formula & symmetry & case & method & remark & result \\
\hline
non-crystalline Al$_2$O$_3$ with 7.2 surface OH groups per square nanometer & - & reaction [C5H7O2]* + Mo(cht)(CO)3 → [C5H7O2]Mo(cht)(CO)2* + CO (Mo(cht)(CO)3 = tricarbonyl(cycloheptatriene)molybdenum) at a full inhibitor layer of acetylacetone (enol) (bound by Hacac + OH* → C5H7O2* + H2O; 3.6 per nm²), 1.11 nm² cell, gas at 10 Pa & transition-state theory on ωB97M-V//r2SCAN+rVV10 & not checked against measurements; one patch of a glass that a learned potential made; the separated products may be too high; the slab has a lower form; with estimated vibrations & Arrhenius activation energy for desorption of the gaseous product at 250 °C 0.48 eV; base-10 logarithm of the product desorption rate constant in s⁻¹ at 250 °C 9.7 \\
Si(NH$_3$) → Si + NH$_3$ (gas phase) & - & - & PBE0-D3(BJ)//ωB97X-D3(BJ) & not checked against measurements & dissociation energy at 0 K 1.08 eV \\
Si & - & O in an interstitial position neighboring substitutional Al, charge -1, C1 but nearly Cs symmetry, local vibrational mode: the highest of 2, an asymmetric Si-O-Al stretch & r2SCAN & - & proportion of the vibrational mode's kinetic energy localised on the oxygen of the defect 0.78; fraction of the mode's kinetic energy on a Si atom 1.59 Å from the defect's O atom 0.16; proportion of the vibrational mode's kinetic energy localised on the aluminum of the defect 0.06; tilt of the defect O atom's oscillation direction away from ⟨111⟩ 2 deg \\
monoclinic HfO$_2$, space group P21/c, doped with cadmium (9.38% of cation sites) and containing 4.69% compensating oxygen vacancies & - & stress-free, one quasi-random Hf29Cd3O61 cell & r2SCAN & - & direction-averaged clamped-strain static permittivity 17.9; lowest eigenvalue of the clamped static dielectric tensor 15.5; intermediate principal static dielectric constant at constant strain 18.4; maximum principal static dielectric constant, strain-clamped 19.7 \\
dried a-SiO$_2$ with strained, exposed Si sites and 1.4 free OH/nm² & - & reaction Ru(tmm)(CO)3 → Ru(tmm)(CO)2* + CO (Ru(tmm)(CO)3 = tricarbonyl(trimethylenemethane)ruthenium), 1.45 nm² cell & r2SCAN+rVV10 & one patch of a glass that a learned potential made; the slab has a lower form & Ru–O separation at the saddle point for the bond that forms 2.68 Å; d$_{TS}$(Ru–C) of the bond cleaved in the reaction 2.83 Å; lower bound on the magnitude of the imaginary vibrational frequency at the transition state 84 cm-1 \\
PdH⁻ formation by electron attachment to gas-phase PdH$_2$ with loss of a neutral hydrogen atom & - & - & PBE0-D3(BJ)//ωB97X-D3(BJ) & not checked against measurements; a species has a lower, rearranged form & thermodynamic threshold energy at 0 K -0.01 eV \\
La2Rh3Si5 & Ibam & r2SCAN structure, axes c < a < b & HSE06 + Boltzmann transport with a constant relaxation time & the same calculation in r2SCAN missed its lab check on Hall coefficients for a constant mean free path & ordinary low-field Hall coefficient R$_H$ for B ∥ a at 295 K (negative for electrons) -1.92 ×10⁻¹⁰ m³/C; normal Hall coefficient at 295 K (low field along b, negative for n-type conduction) -4.85 ×10⁻¹⁰ m³/C; low-field ordinary R$_H$ (295 K, H ∥ c) -0.956 ×10⁻¹⁰ m³/C; ordinary Hall coefficient R$_0$ in the weak-field limit at 295 K, averaged over directions (negative for electron-like carriers) -2.58 ×10⁻¹⁰ m³/C \\
amorphous MoO3 with 4.1 OH per nm² (a model of molybdenum's native oxide) & - & reaction O-[C6H11]* + MoO2Cl2 → O-MoO2Cl* + [C6H11]Cl at a full inhibitor layer of 3-hexyne (bound by hexyne + H* → C6H11*; 2.7 per nm²), less one molecule per cell,, 1.46 nm² cell, gas at 10 Pa & transition-state theory on HSE06-D3(BJ)//r2SCAN+rVV10 & not checked against measurements; an unconfirmed saddle; one patch of a glass that a learned potential made; with estimated vibrations & log10 of the site-normalised net rate (s⁻¹) at 250 °C, parallel reactions not considered -15.5; log10 of the site-normalised net rate (s⁻¹) at 400 °C, parallel reactions not considered -12.3; log10 of the site-normalised net rate (s⁻¹) at 550 °C, parallel reactions not considered -10.2 \\
bilayer of GaSe-type Ga2SSe (Se-Ga-Ga-S from the bottom) on H-MoTe2 in AbA CbbC stacking & - & sites lettered from the bottom, anions in capitals, strained to a common lattice & HSE06-D3(BJ) on r2SCAN+rVV10 geometries & not checked against measurements; sensitive to the layer spacing, which this method didn't relax & energy relative to AbA BaaB stacking 21.64 meV per unit cell \\
hydroxylated m-ZrO$_2$(-111) slab carrying 4.5 bridging OH per nm² & - & reaction O-H* + Mo(NtBu)2(NMe2)2 → O-Mo(NtBu)2(NMe2)* + HNMe2 (Mo(NtBu)2(NMe2)2 = bis(tert-butylimido)bis(dimethylamido)molybdenum), 1.33 nm² cell, gas at 10 Pa & transition-state theory on optB88-vdW//r2SCAN+rVV10 & r2SCAN+rVV10 missed its lab check on sticking probabilities; a lower path may exist & log10 of the fraction of impinging molecules that react at 250 °C 0.0 \\
the gas-phase dissociation Y(iPr-fmd)2 → Y(iPr-fmd) + iPr-fmd & - & iPr-fmd: N,N'-diisopropylformamidinato & B2GP-PLYP-D3(BJ)//ωB97X-D3(BJ) & not checked against measurements & dissociation energy at 0 K 4.90 eV \\
AlN & - & Al-site vacancy, charge -2, spin 1/2, about Cs symmetry, nucleus: Al with 4 N at 1.88 to 1.90 Å, 4.62 Å from the atom with the most spin, mean of 2 alike & HSE06 & the isotropic part lacks core polarization & ²⁷Al principal hyperfine constant A$_{ii}$ (smallest in magnitude) -0.03 MHz; ²⁷Al principal hyperfine constant A$_{ii}$ (middle in magnitude) -0.04 MHz; largest-magnitude principal value of the ²⁷Al hyperfine tensor 3.21 MHz \\